DFT results

According to r²SCAN with half a core hole, an O atom (of a hydroxyl; neighbours Zn at 1.91 Å (which has 4 O), In at 2.30 Å (6 O); H at 0.976 Å; 0.98 Å from the defect) at interstitial H (charge +1; as a hydroxyl; nearest metals Zn at 2.4 Å, In at 2.6 Å, In at 2.8 Å, In at 2.9 Å and In at 3.0 Å) in amorphous InZnO_x (In/Zn = 2/1) (convolved with a 1 eV broadening function, energies calibrated on the observed peak of ZnO) (remark: such values missed their lab check; a learned potential made the glass; the structure isn't a minimum in HSE06) has an O K-edge onset energy (σ = 0.25 Mb) of 533.07 eV, an O K-edge absorption centroid position in the 528–548 eV window of 539.91 eV, an energy of the 1st of 3 peaks in the oxygen K-edge X-ray absorption spectrum of 535.6 eV, an O K-edge NEXAFS peak energy (2nd peak out of 3) of 537.8 eV and an O K-edge XAS peak energy E_peak (3rd of 3) of 540.6 eV.
According to r²SCAN with half a core hole, the mean spectrum of 8 random O atoms in amorphous In-Ga-Zn oxide (In:Ga:Zn = 2:2:1) (defect-free, quenched sample 7, 1 eV broadening, energy scale calibrated to ZnO's measured peak) (remark: such values missed their lab check; a learned potential made the glass) has an O K-edge onset energy (σ = 0.25 Mb) of 532.14 eV, an O K-edge absorption centroid position in the 528–548 eV window of 538.88 eV, an energy of the 1st of 2 peaks in the oxygen K-edge X-ray absorption spectrum of 534.6 eV and an O K-edge NEXAFS peak energy (2nd peak out of 2) of 537.6 eV.
At the r²SCAN with half a core hole level, an O atom (of a hydroxyl; neighbours Ga at 1.90 Å (which has 5 O), Ga at 2.10 Å (6 O); H at 0.973 Å; 0.97 Å from the defect) at interstitial H (charge +1; as a hydroxyl; nearest metals Ga at 2.3 Å, Ga at 2.6 Å, Ga at 2.7 Å, Ga at 2.7 Å and Ga at 2.9 Å) in am-Ga2O3 (convolved with a 1 eV broadening function, energies calibrated on the observed peak of ZnO) (remark: such values missed their lab check; a learned potential made the glass) shows an O K-edge onset energy (σ = 0.25 Mb) of 534.48 eV, an O K-edge absorption centroid position in the 528–548 eV window of 540.23 eV, an energy of the 1st of 2 peaks in the oxygen K-edge X-ray absorption spectrum of 537.3 eV and an O K-edge NEXAFS peak energy (2nd peak out of 2) of 541.1 eV.
According to r²SCAN with half a core hole, an O atom (neighbours Zn at 1.83 Å (which has 3 O), Zn at 1.96 Å (4 O), Zn at 2.02 Å (4 O), In at 2.40 Å (6 O); 2.82 Å from the defect) at an O vacancy (charge +2; the missing O was bonded to 1 Ga and 3 Zn; nearest metals Zn at 2.2 Å, Ga at 2.2 Å, Zn at 2.2 Å, Zn at 2.6 Å and Ga at 3.2 Å) in amorphous In-Ga-Zn oxide (In:Ga:Zn = 2:1:3) (1 eV broadening, energy scale calibrated to ZnO's measured peak) (remark: such values missed their lab check; a learned potential made the glass; includes a lasting rearrangement of the glass) has an O K-edge onset energy (σ = 0.25 Mb) of 531.53 eV, an O K-edge absorption centroid position in the 528–548 eV window of 538.65 eV, an energy of the 1st of 4 peaks in the oxygen K-edge X-ray absorption spectrum of 533.8 eV, an O K-edge NEXAFS peak energy (2nd peak out of 4) of 535.5 eV, an O K-edge XAS peak energy E_peak (3rd of 4) of 540.9 eV and a photon energy of the 4th of 4 absorption maxima at the oxygen K edge of 545.9 eV.
At the r²SCAN with half a core hole level, an O atom (neighbours In at 2.01 Å (which has 4 O), Zn at 2.01 Å (4 O), Zn at 2.12 Å (4 O), Zn at 2.27 Å (4 O); 2.29 Å from the defect) at an O vacancy (charge 0; the missing O was bonded to 1 In and 3 Zn; nearest metals Zn at 1.7 Å, Zn at 1.9 Å, Zn at 2.0 Å, In at 2.6 Å and Zn at 3.1 Å) in amorphous InZnO_x (In/Zn = 1/5) (convolved with a 1 eV broadening function, energies calibrated on the observed peak of ZnO) (remark: such values missed their lab check; a learned potential made the glass; it may ionize in a larger cell) shows an O K-edge onset energy (σ = 0.25 Mb) of 530.32 eV, an O K-edge absorption centroid position in the 528–548 eV window of 538.21 eV, an energy of the 1st of 4 peaks in the oxygen K-edge X-ray absorption spectrum of 531.5 eV, an O K-edge NEXAFS peak energy (2nd peak out of 4) of 534.2 eV, an O K-edge XAS peak energy E_peak (3rd of 4) of 536.9 eV and a photon energy of the 4th of 4 absorption maxima at the oxygen K edge of 540.6 eV.
According to r²SCAN with a full core hole, an O atom (neighbours Zn at 1.91 Å (which has 4 O), Zn at 1.95 Å (4 O), Zn at 1.99 Å (4 O), Zn at 2.05 Å (4 O)) in amorphous GaZnO_x (Ga/Zn = 1/5) (quenched, defect-free, sample ID 7, 1 eV broadening applied, energy calibrant: measured ZnO peak) (remark: such values missed their lab check; a learned potential made the glass) has an O K-edge onset energy (σ = 0.25 Mb) of 532.28 eV, an O K-edge absorption centroid position in the 528–548 eV window of 538.58 eV, an energy of the 1st of 3 peaks in the oxygen K-edge X-ray absorption spectrum of 534.5 eV, an O K-edge NEXAFS peak energy (2nd peak out of 3) of 536.6 eV and an O K-edge XAS peak energy E_peak (3rd of 3) of 545.7 eV.
According to LAK with a full core hole on r²SCAN geometries, an O atom (neighbours Zn at 1.91 Å (which has 4 O), In at 2.10 Å (5 O), Zn at 2.14 Å (5 O), In at 2.31 Å (5 O)) in amorphous InGaZnO4 (cooled at 270 K/ps) (defect-free, quenched sample 7, 1 eV broadening, energy scale calibrated to ZnO's measured peak) (remark: such values missed their lab check; a learned potential made the glass) has an O K-edge onset energy (σ = 0.25 Mb) of 531.21 eV, an O K-edge absorption centroid position in the 528–548 eV window of 538.42 eV, an energy of the 1st of 2 peaks in the oxygen K-edge X-ray absorption spectrum of 535.0 eV and an O K-edge NEXAFS peak energy (2nd peak out of 2) of 538.3 eV.
According to r²SCAN with half a core hole, an O atom (neighbours In at 2.06 Å (which has 6 O), In at 2.06 Å (5 O), In at 2.20 Å (6 O)) in amorphous InGaZnO_x (In/Ga/Zn molar ratio 4/1/1) (quenched, defect-free, sample ID 5, 1 eV broadening applied, energy calibrant: measured ZnO peak) (remark: such values missed their lab check; a learned potential made the glass) has an O K-edge onset energy (σ = 0.25 Mb) of 531.22 eV, an O K-edge absorption centroid position in the 528–548 eV window of 538.24 eV, an energy of the 1st of 2 peaks in the oxygen K-edge X-ray absorption spectrum of 533.2 eV and an O K-edge NEXAFS peak energy (2nd peak out of 2) of 537.4 eV.